Within rVV10, PtS5SeSn2 (No. 8) is found to have a volume of 22.7 Å³/atom.